DFT results

Q: What does rev-vdW-DF2 give for an ordered monolayer of the phosphonic acid C11H25O4P (R-PO(OH)2 → RPO3H* + ½ H2, R = 11-hydroxyundecyl) on clean nickel (111) surface (packing density 3.85 molecules/nm², 1 per supercell)?
A: The number of gauche bonds in the tails is 0 per cell, the mean number of bonds to the surface is 3 per molecule and the mean bond length from the molecule's O to the surface's Ni is 2.10 Å.

Task: estimate the rev-vdW-DF2 result for an ordered monolayer of the alcohol C8H18O (R-OH → RO* + H*, R = octyl, H* on a surface anion) on bare wurtzite ZnO(10-10) (2.98 molecules per nm², 1 per cell).
Answer: number of gauche bonds in the tails 0 per cell, mean number of bonds to the surface 1 per molecule and bond length from the molecule's O to the surface's Zn 1.93 Å

Task: estimate the rev-vdW-DF2 result for an ordered monolayer of the phosphonic acid C12H27O3P (R-PO(OH)2 → RPO3H* + H*, R = dodecyl, H* on a surface anion) on bare GaN(10-10) surface (packing density 2.43 molecules/nm², 2 per supercell) (remark: protons moved, so the layer isn't quite the equation's product).
Answer: number of gauche bonds in the tails 1 per cell, mean number of bonds to the surface 2 per molecule and mean bond length from the molecule's O to the surface's Ga 1.86 Å